Computed values

SCAN predicts that a sheet of WSSe (R3m, #160) (1-layer slab) (remark: doubtful) has an IP of 6.0 eV.